Computed values

Crystal	Theory	Remark	W_Ru defect formation energy with chemical potentials from solid W and solid Ru [eV]	ΔE_seg (this site minus the equivalent site at 4.6 Å depth) [eV]
W in place of one Ru atom 0.7 Å below the Ru(10-10) surface	BEEF-vdW on rescaled rev-vdW-DF2 geometries	the same calculation in rev-vdW-DF2 missed its lab check on pure metals	-0.39	-0.14